Computed values

rhombohedral MgCdZnSe₃ (space group R3m, #160)
functional: PET-OMAD-S (machine-learned potential)
atomic volume: 25.5 Å^3/atom

trigonal Pt₂Rh (space group P3̄m1, #164)
functional: DFT-PBEsol
density of states within about 0.2 eV of the Fermi energy: 1.810 states/eV per atom
mean Fermi velocity ⟨v_F⟩: 3.714 10⁵ m/s
orientationally averaged unscreened plasma frequency: 8.128 eV
in-plane Drude plasma frequency: 8.251 eV
ω_p ∥ c: 7.876 eV
directionally averaged resistivity–mean free path product: 3.599 10⁻¹⁶ Ω m²

tetragonal Ir₄PdAuZn₆ (space group I4/mmm, #139), under uniaxial strain of +2% in the [001] direction, other dimensions fixed
functional: DFT-PBEsol
density of states within about 0.4 eV of the Fermi energy: 0.507 states/eV per atom
strain energy E_s: 4.352 meV atom⁻¹
σ (uniaxial, tension positive): 4.831 GPa

tetragonal YSeF (space group P4/nmm, #129)
functional: DFT-PBEsol
remark: doubtful
mean electronic dielectric constant ε_∞: 7.249
n_avg (long-wavelength limit, mean over directions): 2.692

tetragonal AgNiP (space group P4/nmm, #129)
functional: PBEsol+DMFT
calculated energy band gap: 0.00 eV

rhombohedral RhCu (space group R3̄m, #166), lattice fixed to that of PtCu
functional: DFT-HSE06
remark: doubtful: the cells may be in different spin or electronic states, so their differences needn't come from the stated change
density of states within about 0.2 eV of the Fermi energy: 0.517 states/eV per atom

rhombohedral Ti₂CoAl₃ (space group R3̄m, #166), external pressure of 2 GPa
functional: optB88-vdW
atomic volume: 14.5 Å^3/atom

rhombohedral NaNCO (space group R3̄, #148)
functional: DFT-PBEsol
atomic volume: 18.1 Å^3/atom

tetragonal CaMg₂Cu₄ (space group I4/mmm, #139)
functional: DFT-PBEsol
minimum optical phonon frequency ω_min at the Γ point (imaginary modes negative): -39.44 cm^-1

Y2NBr3 (space group C2/m)
functional: PET-OMAD-S (machine-learned potential)
ΔE_f: -2.02 eV per atom

trigonal TaCrC (space group P3m1, #156)
functional: DFT-PBEsol
minimum optical phonon frequency ω_min at the Γ point (imaginary modes negative): 202.3 cm^-1

monoclinic MgZn₄HgSe₄Te₂ (space group Cm, #8)
functional: SevenNet-l3i5 (machine-learned potential)
G_H: 17.22 GPa
isotropic Young's modulus in the Voigt–Reuss–Hill (VRH) scheme: 46.03 GPa
ω_max(Γ) of the simulation cell: 245.3 cm^-1
mixing enthalpy with respect to P31m MgZn₅Se₄Te₂ and P31m MgHg₅Se₄Te₂: 7.016 meV atom⁻¹
Poisson's ratio (Voigt–Reuss–Hill average): 0.337
longitudinal wave speed c_L in a polycrystal: 3.616 km/s

orthorhombic Zn₇S₃Te₄ (space group Imm2, #44)
functional: DFT-HSE06
calculated smallest direct gap: 1.556 eV

Mo2Ge (space group P-31m)
functional: DFT-r2SCAN
remark: doubtful: it relaxed to a cell whose proportions differ from the given one's by over 8%; without LO-TO splitting
maximum zone-center phonon frequency (no LO-TO splitting): 304 cm^-1

ZrNi5 (space group Cmmm), +0.8% uniaxial strain along [010]
functional: EAM (force field)
remark: without LO-TO splitting
maximum zone-center phonon frequency (no LO-TO splitting): 315 cm^-1

orthorhombic Ti₂VC₃ (space group Immm, #71)
functional: PET-OMat-S (machine-learned potential)
minimum optical phonon frequency ω_min at the Γ point (imaginary modes negative): 220.6 cm^-1